PBEsol run on Ta at the Σ3 (112)[1-10] symmetric tilt grain boundary in fcc Ir, one solute atom per 0.72 nm² (remark: the same calculation in r2SCAN missed its lab check) finished: min E_seg vs. substitutional solute in bulk Ir (E_seg < 0: segregation favored) = 0.13 eV
r²SCAN run on Mo segregant at the O-terminated Ir(111)/SiO2(0001) coincidence interface (SiO2 as α-quartz), area per solute 0.83 nm², supercell with 13:4 surface cells, rotation angle 13.9°, in-plane strains in SiO2 of -0.4% and -0.4% (remark: not checked against measurements; an idealized interface, with no sites tried inside the SiO2; the partner has distorted) finished: min E_seg vs. substitutional solute in bulk Ir (E_seg < 0: segregation favored) = -1.23 eV